Crystal  Theory  Remark  Hopping rate per path in the easiest direction at 25 °C [s⁻¹]  Hopping rate per path in the easiest direction at 100 °C [s⁻¹]  Hopping rate per path in the easiest direction at 250 °C [s⁻¹]  Hopping rate per path in the easiest direction at 400 °C [s⁻¹]
S monomer on Ru(0001)  transition-state theory on RPBE with r2SCAN+rVV10's prefactor  the same calculation in r2SCAN+rVV10 missed its lab check on barriers  92000  3.4e+06  2.1e+08  2.1e+09
a single Ir adatom on Cu(110) under 3% of biaxial tension  transition-state theory on r2SCAN+rVV10  not checked against measurements; the adatom is metastable, as it's lower once it enters or rearranges the surface  2500  150000  1.7e+07  2.3e+08
isolated Ir_ad on W(110) (biaxial tension, ε = 1.5%)  transition-state theory on RPBE with r2SCAN+rVV10's prefactor  not checked against measurements  0.024  13  17000  870000
Pt monomer on Ir(111)  transition-state theory on RPBE with r2SCAN+rVV10's prefactor  the same calculation in r2SCAN+rVV10 missed its lab check on barriers  1.1e+08  7.6e+08  6.9e+09  2.3e+10
isolated Cu adatom on Co(0001) with 25% Pb in the top layer  transition-state theory on RPBE  not checked against measurements; the added element's arrangement is assumed  32000  1.2e+06  7.4e+07  7.3e+08
C monomer on Mo(110)  transition-state theory on r2SCAN+rVV10  this method missed its lab check on barriers  2.3e-06  0.012  220  50000